Simulation summary

Formula	Space group	Case	Theory	Remark	Result
LaB12	Fm-3m	N substituting for B, 8.33% N	r2SCAN	-	avg. dopant–NN distance (5 neighbors) 1.739 angstrom; relative change in mean atomic volume -2.925 %
Sn2Sb2Te5	Cm	Bi substituting for Te (site 3 of 5), 1 in 20	r2SCAN	-	avg. dopant–NN distance (5 neighbors) 3.154 angstrom
ordered Sn₀.₅Ge₀.₅	Fmmm	substitutional Zn impurity at the Ge site, under +3% of biaxial strain in the (001) plane, 10% Zn	PBE	doubtful	avg. dopant–NN distance (5 neighbors) 2.866 angstrom
LiCuAg₆O₄	C2	substitutional As impurity at the O site, 1 in 8	PBE	-	avg. dopant–NN distance (5 neighbors) 2.554 angstrom; relative change in mean atomic volume 4.353 %